Calculated properties

amorphous SiO2 with 4.1 OH per nm², etch step (*O)SiF3 + Cl2(g) → *OCl + SiClF3(g) (Cl2 breaking the last Si-O back bond; once the site has reacted with 2 HF), at the Si that starts bonded to F at 1.56, F at 1.57, F at 1.57 and O at 1.60 Å, whose 1.60 Å bond breaks, 1.45 nm² cell | r2SCAN+rVV10 (remark: one patch of a glass that a learned potential made; one site of one small amorphous model; the surface is metastable, as it has a lower form) | energy of the highest occupied state of the initial slab, referenced to vacuum -8.19 eV | energy of the lowest unoccupied state of the initial slab, referenced to vacuum -1.76 eV